Computed values

With RPBE-D3//r2SCAN+rVV10, we obtain for RuCpEt(CO)2 adsorbed on Si(100)-(2×1), with one Cl on each dimer atom (coverage 0.85 per nm², intact) (remark: not checked against measurements) an adsorbate binding energy Eb (more negative = stronger binding) of -0.44 eV. With HSE06-D3//r2SCAN+rVV10, we obtain for SiH2I2 on an amorphous SiO2 film surface with [OH] = 4.1 nm⁻² (associative (non-dissociative) adsorption at 0.69 nm⁻²) (remark: the same calculation in r2SCAN+rVV10 missed its lab check; one small patch, and a learned potential made the glass; the surface is metastable, as it has a lower form) an adsorbate binding energy Eb (more negative = stronger binding) of -0.96 eV. Calculations on Ni(EtCp)2 adsorbed on hydroxylated α-Al2O3(0001), with 15.3 bridging OH per nm² (associative (non-dissociative) adsorption at 0.73 nm⁻²) with RPBE-D3//r2SCAN+rVV10 (remark: not checked against measurements) yield an adsorbate binding energy Eb (more negative = stronger binding) of -1.05 eV. Calculations on BH3 adsorbed on the Mo(321) surface with optB88-vdW//rev-vdW-DF2 (remark: the same calculation in rev-vdW-DF2 missed its lab check) yield an adsorption energy ΔE_ads (exothermic negative) of -2.64 eV. Calculations on adsorption structure of HCOOH on bare, non-hydroxylated m-HfO2(-111) (associative (non-dissociative) adsorption at 0.76 nm⁻²) with HSE06-D3//r2SCAN+rVV10 (remark: at best metastable, as a reacted form is lower in r2SCAN+rVV10) yield an adsorbate binding energy Eb (more negative = stronger binding) of -1.66 eV. With rev-vdW-DF2, we obtain for AlH2Cl adspecies on the Al termination of CuAl2(001) (theta phase) (remark: this method missed its lab check) an adsorption energy ΔE_ads (exothermic negative) of -1.77 eV and a formation energy w.r.t. Al(s) + HCl(g) + H2(g) of -1.95 eV. With RPBE//rev-vdW-DF2, we obtain for atomic Cl adsorbed on Si-terminated tetragonal MoSi2(112) precovered with 8.1 Cl per nm² (simulation cell of 1.24 nm² in the surface plane) (remark: the same calculation in rev-vdW-DF2 missed its lab check on clean surfaces; the surface itself rearranges; the layer has a lower arrangement that the search missed; may include a further rebuilding of the surface) an adsorption energy ΔE_ads (exothermic negative) of -1.74 eV and a change in adsorption energy relative to the clean surface (positive = weaker binding) of 1.72 eV. Calculations on nitrogen adatom on the bare monoclinic ZrO2 (-111) facet (surface coverage 0.75 /nm²) with HSE06-D3//r2SCAN+rVV10 (remark: not checked against measurements; a bond of the surface opens) yield an adsorbate binding energy Eb (more negative = stronger binding) of -2.17 eV and an adsorption energy with respect to 1/2 N2(g) of 2.74 eV. Calculations on HF/anatase-TiO2(101), clean surface (associative (non-dissociative) adsorption at 0.86 nm⁻²) with ωB97M-V//r2SCAN+rVV10 (remark: not checked against measurements) yield an adsorbate binding energy Eb (more negative = stronger binding) of -0.63 eV. Calculations on MgCp2 adsorbed on Si0.5Ge0.5(100)-(2×1), with one H on each dimer atom (associative (non-dissociative) adsorption at 0.82 nm⁻²) with HSE06-D3//r2SCAN+rVV10 (remark: not checked against measurements; one random arrangement of the alloy) yield an adsorbate binding energy Eb (more negative = stronger binding) of -0.64 eV. Calculations on CoCp(CO)2 adsorbed on bare Ni(111) (associative (non-dissociative) adsorption at 1.20 nm⁻²) with vdW-DF2 (remark: the same calculation in r2SCAN+rVV10 missed its lab check) yield an adsorbate binding energy Eb (more negative = stronger binding) of -1.25 eV. Calculations on CH2NH adsorbed on the Ru(10-15) surface with r2SCAN+rVV10//rev-vdW-DF2 (remark: the same calculation in rev-vdW-DF2 missed its lab check) yield an adsorption energy ΔE_ads (exothermic negative) of -2.60 eV and a formation energy relative to CH4(g), NH3(g) and H2(g) of 0.08 eV.